Computed values

LDA predicts that Hf4C3Se [Cmmm] has a density of states within about 0.2 eV of the Fermi level of 0.257 states/eV per atom.
HISS gives Sc4Sb2PSe [P4/mmm, no. 123] a density of states within about 0.2 eV of the Fermi level of 0.207 states/eV per atom, a shear modulus (Hill average) of 55.99 GPa, a Young's modulus (Hill average) of 137.8 GPa, an elastic constant C11 of 192.0 GPa, an elastic constant C12 of 29.95 GPa and an elastic constant C13 of 32.77 GPa.
HSE06 gives Nb6CuP2 [P-62m, no. 189] (constrained to the Zr6CuP2 lattice) a density of states within about 0.2 eV of the Fermi level of 0.755 states/eV per atom.
PBEsol predicts that FeIr2Al3 [P4/mmm] (remark: doubtful: the average over energy may be far from the value at the Fermi level itself, and can even change the other way) has a density of states within about 0.2 eV of the Fermi level of 0.524 states/eV per atom.